TaNb$_9$ (P4/mmm)
functional: HSE06 hybrid DFT
remark: doubtful: the k-mesh, or the interpolation on it, may be too coarse
density of states within about 0.2 eV of the Fermi level: 1.207 states/eV per atom